Computed values

Formula; Space group; Functional; Main component V_zz of the EFG tensor at Bi [×10²¹ V/m²]; Bi quadrupolar asymmetry parameter η_Q; Bi quadrupolar coupling constant C_Q (absolute value) [MHz]; Position of the highest-frequency peak in the bismuth NQR spectrum [MHz]
Fr3BiO4; P-1, No. 2; r2SCAN+rVV10; -14.2; 0.85; 145; 22.6